Calculated properties

## NbIr$_3$ (Pm-3m)
PET-OMat-S (machine-learned potential) results
longitudinal sound velocity v$_l$ (polycrystalline): 5.452 km s⁻¹
transverse sound velocity v$_t$ of the polycrystalline aggregate: 3.228 km s⁻¹
Θ$_D$ (elastic): 430.1 K

## antiperovskite Sc3AlC (Pm-3m)
r2SCAN results
longitudinal sound velocity v$_l$ (polycrystalline): 8.453 km s⁻¹
transverse sound velocity v$_t$ of the polycrystalline aggregate: 5.342 km s⁻¹
Θ$_D$ (elastic): 663.6 K

## hcp Ag
PBE results
longitudinal sound velocity v$_l$ (polycrystalline): 3.576 km s⁻¹
transverse sound velocity v$_t$ of the polycrystalline aggregate: 1.666 km s⁻¹
Θ$_D$ (elastic): 213.7 K
expt.: Ag (Fm-3m): Debye temperature = 226 K; Ag (fcc, Fm-3m): longitudinal speed of sound = 3640 m/s, or 3.64 km/s (293 K), transverse speed of sound = 1690 m/s

## CuPt-ordered GaAlAs$_2$
PBEsol results
longitudinal sound velocity v$_l$ (polycrystalline): 5.295 km s⁻¹
transverse sound velocity v$_t$ of the polycrystalline aggregate: 3.028 km s⁻¹
Θ$_D$ (elastic): 353.2 K